DFT results

When (cyclopentadienyl)tris(dimethylamido)hafnium adsorbed on a full inhibitor layer of (dimethylamino)trimethylsilane (bound by SiMe3(NMe2) → SiC5H14N* + ½ H2; 1.9 per nm²), less one molecule per cell, on clean ruthenium (0001) surface (1.57 nm² cell) is calculated with transition-state theory on optB88-vdW//r2SCAN+rVV10 (remark: not checked against measurements; with estimated vibrations), the Arrhenius activation energy of molecular desorption (250 °C) is 1.97 eV, the log10 of the rate constant of molecular desorption in s⁻¹ (150 °C) is 0.4, the log10 of the rate constant of molecular desorption in s⁻¹ (250 °C) is 4.9 and the log10 of the rate constant of molecular desorption in s⁻¹ (350 °C) is 7.9.
When tricarbonyl(cycloheptatriene)molybdenum adsorbed on a full inhibitor layer of (dimethylamino)trimethylsilane (bound by SiMe3(NMe2) + H* → SiC3H9* + C2H7N; 2.8 per nm²), less one molecule per cell, on amorphous SiO2 with 4.1 OH per nm² (1.45 nm² cell) is calculated with transition-state theory on HSE06-D3(BJ)//r2SCAN+rVV10 (remark: not checked against measurements; one patch of a glass that a learned potential made; the slab has a lower form; with estimated vibrations), the Arrhenius activation energy of molecular desorption (250 °C) is 0.72 eV, the log10 of the rate constant of molecular desorption in s⁻¹ (150 °C) is 9.3, the log10 of the rate constant of molecular desorption in s⁻¹ (250 °C) is 11.0 and the log10 of the rate constant of molecular desorption in s⁻¹ (350 °C) is 12.1.
We ran transition-state theory on r2SCAN+rVV10 on HfCl4 adsorbed on a full inhibitor layer of 2,2,6,6-tetramethyl-3,5-heptanedione (enol) (bound by Hthd → C11H19O2* + ½ H2; 1.3 per nm²) on clean tungsten (110) surface (1.48 nm² cell) (remark: not checked against measurements; it binds more strongly between the inhibitors; rates may be too high at low temperature; with estimated vibrations) and found that its Arrhenius activation energy of molecular desorption (250 °C) is 0.44 eV, its log10 of the prefactor of molecular desorption in s⁻¹ (250 °C) is 16.5, its log10 of the rate constant of molecular desorption in s⁻¹ (150 °C) is 11.2, its log10 of the rate constant of molecular desorption in s⁻¹ (250 °C) is 12.2 and its log10 of the rate constant of molecular desorption in s⁻¹ (350 °C) is 12.9.
We ran transition-state theory on rev-vdW-DF2//r2SCAN+rVV10 on HfCl4 adsorbed on a full inhibitor layer of acetic acid (bound by AcOH → C2H3O* + O* + ½ H2; 3.9 per nm²), less one molecule per cell, on clean molybdenum (110) surface (1.54 nm² cell) (remark: not checked against measurements; with estimated vibrations) and found that its Arrhenius activation energy of molecular desorption (250 °C) is 2.09 eV, its log10 of the rate constant of molecular desorption in s⁻¹ (150 °C) is -7.8, its log10 of the rate constant of molecular desorption in s⁻¹ (250 °C) is -3.0 and its log10 of the rate constant of molecular desorption in s⁻¹ (350 °C) is 0.2.